We ran rSCAN on the (010) face of orthorhombic ordered WGe0.5Si1.5 (Amm2) (film thickness 4.6 Å) and found that its vacuum work function is 4.7 eV.
We ran PET-OMat-S (machine-learned potential) on V2TaNbO8 (C222) and found that its isotropic aggregate V_S is 3.184 km s⁻¹ and its elastic Debye temperature θ_D is 455.1 K.
We ran LDA on Cd_In (6-fold site) in trigonal In2GaSeS3 (P3m1) (substitution level 1/8) and found that its energy of substitution is -0.6 eV.
We ran HSE06@PBE on neutral V_Ge in monoclinic GeSi2O6 (C2) (supercell of 36 atoms) and found that its computed widest DOS gap near the Fermi level E_F is 3.511 eV, its computed energy gap between occupied and unoccupied states is 1.035 eV, its total spin magnetic moment of the cell is 4 Bohr magnetons and its maximum atom-resolved spin moment is 0.537 Bohr magnetons.